First-principles data

| Formula | Space group | System | Theory | Remark | Result |
|---|---|---|---|---|---|
| double perovskite Ba2CaMoO6 | - | - | PET-MAD-S 1.6 (machine-learned potential) | - | polycrystalline longitudinal sound velocity 5.982 km s⁻¹; transverse acoustic velocity v_T in polycrystalline form 3.407 km s⁻¹; elastic Debye temperature θ_D 459.9 K |
| orthorhombic NaH2AlCO5 | Imma | [001] axis strained uniaxially by +2% | PET-OMat-S (machine-learned potential) | - | E(ε) − E(0) 0.729 meV/atom; uniaxial stress (+ tensile, − compressive) 1.190 GPa |
| cubic MoAl12 | Im-3 | [111] axis strained uniaxially by -3% | SevenNet-0 (machine-learned potential) | - | cell volume per atom 16.7 Å³ per atom |
| VSnS3Se | P3m1 | - | PBE+D3(BJ) | doubtful: the average over energy may be far from the value at the Fermi level itself, and can even change the other way | DOS within ~0.2 eV of E_F 0.259 states/eV per atom |
| trigonal ReVS4 | P-3m1 | - | DFT (LDA) | - | DOS within ~0.4 eV of E_F 0.774 states/eV per atom; maximum local spin moment 0.000 μ_B |
| orthorhombic Cd2Mg2S3Te | Pmmm | - | SevenNet-l3i5 (machine-learned potential) | - | lowest Γ-point phonon frequency excluding acoustic modes (imaginary reported as negative) -70.73 1/cm |
| tetragonal CoPtCu | I4mm | - | LAK | doubtful: it includes the strain energy of another functional's geometry | heat of formation -0.08 eV/atom |
| brannerite-type CdV2O6 | C2/m | +3% biaxial strain in the (010) plane, other dimensions held | AM05 | - | average electron effective mass 1.80 m0 |